First-principles data

| Formula | Space group | Case | Method | E_surf [J/m2] |
|---|---|---|---|---|
| cesium thallium manganese chloride CsTlMnCl4 | P4/nmm | (111) facet | r2SCAN+U+rVV10 | 0.3 |